First-principles data

| Compound | Symmetry | Case | Theory | Remark | Result | measured |
|---|---|---|---|---|---|---|
| chalcostibite CuSbS2 | Pnma | Ga substituting for Sb, 1 in 8 | HSE06 hybrid DFT | - | theoretical widest band gap in the vicinity of the Fermi level 1.553 eV; theoretical occupied-unoccupied gap 1.553 eV | undoped CuSbS2 (Pnma): band gap = 1.5 eV (approximate) |
| Y3Sc2InN6 | P-3m1, trigonal | neutral Y vacancy (site 1 of 2), supercell size: 48 atoms | TPSSh | doubtful: the moment doesn't fit the electron count, so bands are partly filled on this k-mesh | theoretical widest band gap in the vicinity of the Fermi level 0.773 eV; theoretical occupied-unoccupied gap 0.000 eV; total magnetic moment per cell 2.495 Bohr magnetons; maximum spin magnetic moment on a single atom 0.282 Bohr magnetons | - |
| Cs3Li2Br5 | Cm | - | HSE06 hybrid DFT | - | theoretical widest band gap in the vicinity of the Fermi level 5.459 eV; theoretical occupied-unoccupied gap 5.459 eV | - |
| In5GaTeSe5 | - | sheet | HSE06 hybrid DFT | - | theoretical widest band gap in the vicinity of the Fermi level 2.175 eV; theoretical occupied-unoccupied gap 2.175 eV | - |
| Mg2CuGaS4 | I-42m, tetragonal | Pt-for-Cu substitution, site fraction 1/5 | evGW0@r²SCAN | doubtful | theoretical widest band gap in the vicinity of the Fermi level 1.701 eV | - |
| BaVS2O8 | R-3, rhombohedral | neutral O vacancy (3-fold site), supercell size: 36 atoms | r²SCAN0 | - | theoretical widest band gap in the vicinity of the Fermi level 5.527 eV; theoretical occupied-unoccupied gap 5.527 eV; total magnetic moment per cell 9 Bohr magnetons; maximum spin magnetic moment on a single atom 2.485 Bohr magnetons | - |
| CsAu3S2 | P-3m1, trigonal | - | HSE06 hybrid DFT | - | theoretical widest band gap in the vicinity of the Fermi level 2.860 eV; theoretical occupied-unoccupied gap 2.860 eV | - |
| TiSi2C3 | Cm | Ga substituting for Si (site 1 of 4), 1 in 16 | HSEsol | - | theoretical widest band gap in the vicinity of the Fermi level 1.272 eV; theoretical occupied-unoccupied gap 0.810 eV; total magnetic moment per cell 1 Bohr magnetons; maximum spin magnetic moment on a single atom 0.368 Bohr magnetons | - |